Within r2SCAN, static, by perturbation theory, LiGa₃As₂Se₂ (#115) is found to have a static powder d_eff of 26.76 pm/V and a maximum co-polarised NLO coefficient d in the static limit of 36.57 pm/V.
KSbS₂ (#9) was studied in r2SCAN, static, by perturbation theory, where its static powder d_eff equals 17.13 pm/V and its maximum co-polarised NLO coefficient d in the static limit equals 39.46 pm/V.
CH₂BN (#25) was studied in r2SCAN, static, by perturbation theory, where its static powder d_eff equals 4.62 pm/V and its maximum co-polarised NLO coefficient d in the static limit equals 6.78 pm/V.
Within r2SCAN, static, by perturbation theory, Sr₂(NO₃)(OH)₃ (#189) is found to have a static powder d_eff of 0.33 pm/V and a maximum co-polarised NLO coefficient d in the static limit of 0.48 pm/V.
NaAsP₂S₆ (#1) was studied in r2SCAN, static, by perturbation theory, where its static powder d_eff equals 38.00 pm/V and its maximum co-polarised NLO coefficient d in the static limit equals 86.14 pm/V.
CuCd2AlTe4 (I-4) was studied in r2SCAN, static, by perturbation theory, where its static powder d_eff equals 48.29 pm/V and its maximum co-polarised NLO coefficient d in the static limit equals 65.98 pm/V.
HgAl₂Te₄ (#7) was studied in r2SCAN, static, by perturbation theory, where its static powder d_eff equals 43.32 pm/V and its maximum co-polarised NLO coefficient d in the static limit equals 87.78 pm/V.
(PH₄)Cl·3HF (#1) was studied in r2SCAN, static, by perturbation theory, where its static powder d_eff equals 1.37 pm/V and its maximum co-polarised NLO coefficient d in the static limit equals 2.35 pm/V.
NaMoIO₆ (#18) was studied in r2SCAN, static, by perturbation theory, where its static powder d_eff equals 4.36 pm/V and its maximum co-polarised NLO coefficient d in the static limit equals 5.95 pm/V.
Within r2SCAN, static, by perturbation theory, Ga₈Te₇Se₅ (#1) is found to have a static powder d_eff of 70.37 pm/V and a maximum co-polarised NLO coefficient d in the static limit of 133.81 pm/V.
Within r2SCAN, static, by perturbation theory, TlBiP2Se6 (P21) is found to have a static powder d_eff of 45.50 pm/V and a maximum co-polarised NLO coefficient d in the static limit of 102.63 pm/V.